Compound & Space group & Case & Functional & Remark & Result & measured \\
\hline
Mn$_3$In$_3$TiSbO$_{12}$ & R3 & - & r2SCAN+U & - & formation enthalpy -2.13 eV/atom & - \\
GeS & Pnma & - & r2SCAN+rVV10 & - & bulk modulus K 30 GPa & GeS (alpha-SnS type, Pnma): bulk modulus = 40.7 GPa \\
Ta$_7$WSi$_{16}$ & P222 & - & DFT-r2SCAN & - & average volume per atom 14.4 Å³/atom & - \\
CuSbS & Pnma & - & DFT-r2SCAN & - & bulk modulus K 63 GPa & - \\
InVI$_3$ & Cmcm & - & r2SCAN+U & - & elastic shear modulus 11 GPa; Young's modulus 28 GPa & - \\
NaAlSnP$_2$ & P3m1 & - & r2SCAN+rVV10 & - & average volume per atom 24.6 Å³/atom & - \\
CuRh$_2$O$_4$ & I4$_1$/amd & - & DFT-r2SCAN & - & bulk modulus K 176 GPa & - \\
MoTeSe & P-3m1 & - & r2SCAN+D4 & - & bulk modulus K 42 GPa & - \\
GeSiTe & Cmcm & - & DFT-HSE06 & - & theoretical smallest direct band-gap energy E$_g$,dir 0.17 eV; theoretical band gap with SOC 0.16 eV & - \\
Hg$_3$Cd$_4$O$_6$(OH)Cl & C2/m & - & r2SCAN+rVV10 & - & average volume per atom 15.2 Å³/atom & - \\
Ba$_7$Nb$_2$O$_{12}$ & R32 & - & DFT-r2SCAN & - & formation enthalpy -3.04 eV/atom & - \\
(100)-oriented MgNiIr$_5$CdB$_2$ surface & P4$_2$/mnm & - & DFT-r2SCAN & - & E$_{surf}$ 2.12 J m-2 & - \\
Hf$_5$N$_6$H$_2$ & P-3m1 & - & DFT-r2SCAN & - & ρ$_{calc}$ 11.48 g/cc; cohesive energy 6.59 eV/atom; electronic density of states at the Fermi level N(E$_F$) 0.131 per eV per atom & - \\
Ti2CoAl3 & R-3m & - & DFT-r2SCAN & - & formation enthalpy -0.44 eV/atom & - \\
OsIn2Ga & P42/mnm & (101) surface & r2SCAN+rVV10 & may be polar & E$_{surf}$ 1.50 J m-2 & - \\
Ca$_2$MnTiO$_6$ & P2$_1$/c & - & DFT-HSE06 & - & theoretical smallest direct band-gap energy E$_g$,dir 2.49 eV & - \\